DFT results

* Ca3La2N4 in C2/m: r2SCAN meta-GGA Pugh's ratio B/G 1.80, longitudinal wave velocity 4.63 km/s, transverse speed of sound 2.62 km/s, mean sound velocity vm 2.91 km/s, Debye temp. 326 K, theoretical minimum κL 0.77 W/(m K)
* Sn2GeS4 in P21/m: r2SCAN+rVV10 formation energy relative to the convex hull 56 meV per atom, cohesion energy 3.75 eV atom⁻¹, mass density 4.22 g cm⁻³, SOC-corrected formation energy -0.410 eV atom⁻¹
* Rb2KScI6 in Fm-3m: r2SCAN+rVV10 formation energy relative to the convex hull 69 meV per atom, cohesion energy 3.10 eV atom⁻¹, mass density 3.70 g cm⁻³, SOC-corrected formation energy -1.528 eV atom⁻¹
* Sc2ZrCu3Al3 in Amm2: r2SCAN meta-GGA density of states at the Fermi level 0.50 per eV per atom
* LaRh6Ga12 in R-3m: r2SCAN meta-GGA reflectance (λ = 450 nm) 47 %, reflectance (λ = 550 nm) 50 %, reflectance (λ = 633 nm) 50 %, reflectance (λ = 650 nm) 50 %
* Ba8Pd3Pt in R-3m: r2SCAN+rVV10 unscreened intraband plasma energy 2.39 eV, lowest plasmon energy ħω_pl 6.43 eV, Q_LSP (−ε′/ε″) at 633 nm 0.07, solar-weighted absorptance of an optically thick sample 53 %, luminous transmittance T_lum for a 10 nm thin film 46 %, hyperbolic window width 0.00 eV
* In14SnSb in Amm2, tin-119 Mössbauer spectra: r2SCAN meta-GGA isomer shift (IS) at the Sn site relative to CaSnO3 or SnO2 2.67 mm/s, QS(Sn) 1.02 mm/s, principal EFG component Vzz at the Sn site -11.5 ×10²¹ V/m², EFG asymmetry parameter η at the Sn site 0.67
* Ni3Cu in C2/m: r2SCAN meta-GGA density of states at the Fermi level 0.89 per eV per atom